DFT results

Crystal & Symmetry & System & Theory & N↑ − N↓ summed over all Mg atoms [electrons] & N↑ − N↓ summed over all N atoms [electrons] & N↑ − N↓ summed over all O atoms [electrons] \\
\hline
magnesium monoxide & Fm-3m & vacancy–nitrogen defect pair (Vac$_\text{O}$–N$_\text{O}$), q = 0, S = 1/2, approximately C_2v symmetry & DD-PBE0 on HSE06 geometries & 0.75 & 0.05 & 0.20 \\